Simulation summary

Compound & System & Method & Result \\
\hline
Si(100)-(2×1):H,OH in which every dimer carries one OH and one H and every OH sits on the same side of the row & etch step (*Si)2(*SiH)Si(OH) + HF(g) → (*Si)2SiF(OH) + *SiH2 (HF breaking the Si-Si dimer bond), 1.18 nm² cell & r²SCAN+rVV10 & length of the new Si-F bond in the product 1.61 Å; length of the new Si-H bond in the product 1.48 Å \\
α-cristobalite SiO$_{2}$(101) at a single-silanol coverage of 4.9 groups/nm² & etch step (*CH2)(*O)2SiF + HF(g) + NH3(g) → (*CH2)(*O)SiF2 + *OH + NH3(g) (HF breaking the Si-O back bond, with NH3 as the proton's relay; CH2 in place of one of the site's O neighbours), 1.63 nm² cell & r²SCAN+rVV10 & length of the new Si-F bond in the product 1.61 Å; length of the new O-H bond in the product 0.97 Å \\